First-principles data

## orthorhombic Os3O6BrCl5 [Fmm2]
MS-PBEl results
remark: doubtful: it includes the strain energy of another functional's geometry
formation energy referenced to the I4/mmm phases of OsO2Cl2 and OsO2Br2: 0.055 meV per atom